Simulation summary

DD-RSH-CAM gives Pb_Al in luzonite Ga0.75Al0.25As (P-43m, #215) (ordered alloy) (remark: a charge may not be stable; this method missed its lab check on levels) an emission bandwidth at 300 K for hole capture by a center of charge 0 of 0.23 eV.
HSE06 hybrid DFT gives Li_Al in ordered Ga0.25Al0.75P (P-43m, #215) (ordered alloy) a PL band width W(300 K) for electron capture by the -1 state of 0.35 eV.
DD-RSH-CAM gives Pb_In in ordered In0.25Al0.75As (P-43m, #215) (ordered alloy) (remark: this method missed its lab check on levels) an emission bandwidth at 300 K for hole capture by a center of charge 0 of 0.24 eV.
HSE06 hybrid DFT predicts that Pt_Al in cubic aluminium phosphide has an emission bandwidth at 300 K for hole capture by a center of charge -1 of 0.27 eV.